DFT results

Bi2OsGd6 in P-62m, #189 / r2SCAN+rVV10 / formation energy per atom -0.64 eV/atom
Ni2RbO4 in P2_1/m, #11 / DFT (r2SCAN) / atomic volume 13.1 Å³/atom
TcP4 in Pbca, #61 / DFT (r2SCAN) / density ρ 4.68 g/cm³ / decomposition energy (negative if stable) -70 meV per atom / cohesive energy per atom 4.45 eV/atom; vs experiment: density = 4.75 g/cm³ (r (orthorhombic), 298 K, X-ray density)
FeNdRa2O5 in Ima2, #46 / r2SCAN+U / first-step weight loss due to O2 release 3.3 %
IrMgK2O6 in Fm-3m, #225 / DFT (PBE) / formation energy per atom -1.32 eV/atom
Li2Mn3NbO8 in C2/m / r2SCAN linear response, Monte Carlo / linear-response Curie temperature T_C 196 K
Rh4LiSbAs2 in P4/mmm, #123 / DFT (r2SCAN) / bulk modulus K 133 GPa
Zr3N3I2 in Immm, #71 / r2SCAN+rVV10 / computed band-gap energy 0.00 eV
SbICl2 in P2_1/m, #11 / r2SCAN+rVV10 / magnetic moment per atom 0.00 Bohr magnetons per atom
Ti2B2C in R-3m / DFT (PBE) / shear elastic modulus 225.2 GPa / Young's modulus 518 GPa
NiK4O4 in P-1, #2 / DFT (r2SCAN) / computed band-gap energy 0.31 eV
Cs2NSe6 in P-1 / HSE06, on r2SCAN's cells / dE_g/dP (HSE06) -35 meV per GPa / dE_g/d(ln V) (HSE06) 0.31 eV